| formula | space group | case | theory | remark | result |
|---|---|---|---|---|---|
| LaCuW2O8 | #2 | p-type carriers | r2SCAN + spin-orbit coupling | The undoped crystal's own electrons and holes change the coefficient by 10 μV/K or more up to 10¹⁸ per cm³ at 900 K, and the second set's often at heavier doping and lower temperature too. Those values hang on the gap, and on giving electrons and holes the same relaxation time. r2SCAN usually makes a gap too narrow. HSE06 gives these bands a gap of 2.64 eV | Seebeck coefficient at 600 K (doping 1e+18 per cm³) 754 μV/K; Seebeck coefficient at 600 K (doping 1e+19 per cm³) 556 μV/K; Seebeck coefficient at 600 K (doping 1e+20 per cm³) 358 μV/K; Seebeck coefficient at 600 K (doping 1e+21 per cm³) 160 μV/K |
| sodium hexahydroxyplatinate(IV) | #147 | p-type carriers | r2SCAN + spin-orbit coupling | The holes are so heavy that they may hop rather than move in bands, which the calculation assumes | Seebeck coefficient at 600 K (doping 1e+18 per cm³) 831 μV/K; Seebeck coefficient at 600 K (doping 1e+19 per cm³) 633 μV/K; Seebeck coefficient at 600 K (doping 1e+20 per cm³) 434 μV/K; Seebeck coefficient at 600 K (doping 1e+21 per cm³) 232 μV/K |
| scheelite-type bismuth(III) arsenate | - | electrons as charge carriers | HSE06 + spin-orbit coupling | - | Seebeck coefficient at 600 K (doping 1e+18 per cm³) -662 μV/K; Seebeck coefficient at 600 K (doping 1e+19 per cm³) -464 μV/K; Seebeck coefficient at 600 K (doping 1e+20 per cm³) -270 μV/K; Seebeck coefficient at 600 K (doping 1e+21 per cm³) -104 μV/K |
| marcasite-type RuTe2 | Pnnm | electrons | r2SCAN + spin-orbit coupling | The undoped crystal's own electrons and holes change the coefficient by 10 μV/K or more up to 10¹⁹ per cm³ at 600 K and up to 10¹⁹ at 900 K, and the second set's often at heavier doping and lower temperature too. Those values, of which some even have their sign reversed, hang on the gap, and on giving electrons and holes the same relaxation time. r2SCAN usually makes a gap too narrow. HSE06 gives these bands a gap of 0.97 eV | Seebeck coefficient at 600 K (doping 1e+18 per cm³) -188 μV/K; Seebeck coefficient at 600 K (doping 1e+19 per cm³) -444 μV/K; Seebeck coefficient at 600 K (doping 1e+20 per cm³) -272 μV/K; Seebeck coefficient at 600 K (doping 1e+21 per cm³) -133 μV/K |
| beta-germanium diselenide | - | electrons as charge carriers | r2SCAN + spin-orbit coupling | - | Seebeck coefficient at 600 K (doping 1e+18 per cm³) -615 μV/K; Seebeck coefficient at 600 K (doping 1e+19 per cm³) -417 μV/K; Seebeck coefficient at 600 K (doping 1e+20 per cm³) -222 μV/K; Seebeck coefficient at 600 K (doping 1e+21 per cm³) -52 μV/K |
| CuAuS4 | #13 | p-type carriers | HSE06 + spin-orbit coupling | - | Seebeck coefficient at 600 K (doping 1e+18 per cm³) 579 μV/K; Seebeck coefficient at 600 K (doping 1e+19 per cm³) 392 μV/K; Seebeck coefficient at 600 K (doping 1e+20 per cm³) 209 μV/K; Seebeck coefficient at 600 K (doping 1e+21 per cm³) 81 μV/K |
| Ba2MgSbAs | #36 | p-type carriers | HSE06 + spin-orbit coupling | - | Seebeck coefficient at 600 K (doping 1e+18 per cm³) 560 μV/K; Seebeck coefficient at 600 K (doping 1e+19 per cm³) 365 μV/K; Seebeck coefficient at 600 K (doping 1e+20 per cm³) 186 μV/K; Seebeck coefficient at 600 K (doping 1e+21 per cm³) 57 μV/K |
| HfZr2Pt4Sb4 | I-42m | electrons | r2SCAN + spin-orbit coupling | The undoped crystal's own electrons and holes change the coefficient by 10 μV/K or more up to 10¹⁸ per cm³ at 900 K, and the second set's often at heavier doping and lower temperature too. Those values hang on the gap, and on giving electrons and holes the same relaxation time. HSE06 gives these bands a gap of 1.15 eV | Seebeck coefficient at 600 K (doping 1e+18 per cm³) -500 μV/K; Seebeck coefficient at 600 K (doping 1e+19 per cm³) -309 μV/K; Seebeck coefficient at 600 K (doping 1e+20 per cm³) -164 μV/K; Seebeck coefficient at 600 K (doping 1e+21 per cm³) -97 μV/K |
| BaAg2GeSe2S2 | #5 | p-type carriers | HSE06 + spin-orbit coupling | - | Seebeck coefficient at 600 K (doping 1e+18 per cm³) 474 μV/K; Seebeck coefficient at 600 K (doping 1e+19 per cm³) 279 μV/K; Seebeck coefficient at 600 K (doping 1e+20 per cm³) 112 μV/K |
| SnSO4 | Pnma | holes | HSE06 + spin-orbit coupling | - | Seebeck coefficient at 600 K (doping 1e+18 per cm³) 721 μV/K; Seebeck coefficient at 600 K (doping 1e+19 per cm³) 523 μV/K; Seebeck coefficient at 600 K (doping 1e+20 per cm³) 326 μV/K; Seebeck coefficient at 600 K (doping 1e+21 per cm³) 142 μV/K |
| ZnHfO3 | #167 | electrons as charge carriers | r2SCAN + spin-orbit coupling | - | Seebeck coefficient at 600 K (doping 1e+18 per cm³) -471 μV/K; Seebeck coefficient at 600 K (doping 1e+19 per cm³) -277 μV/K; Seebeck coefficient at 600 K (doping 1e+20 per cm³) -110 μV/K |
| dolomite-type SrSn(BO3)2 | R-3 | holes | r2SCAN + spin-orbit coupling | - | Seebeck coefficient at 600 K (doping 1e+18 per cm³) 831 μV/K; Seebeck coefficient at 600 K (doping 1e+19 per cm³) 633 μV/K; Seebeck coefficient at 600 K (doping 1e+20 per cm³) 435 μV/K; Seebeck coefficient at 600 K (doping 1e+21 per cm³) 240 μV/K |